Calculated properties

YIrSi<sub>3</sub> [I4mm] by PBEsol → unit-cell parameter a 4.155 Å, unit-cell parameter c 9.738 Å, crystal density 7.219 g/cm³, mean NN distance 2.475 Å